{"formula": "EuBi2O4", "sg": "R-3m", "xc": "r²SCAN+rVV10", "V/N [Å³ per atom]": 18}
{"formula": "Tl2MgNiCl6", "sg": "P-3m1, trigonal", "xc": "r²SCAN+rVV10", "V/N [Å³ per atom]": 24}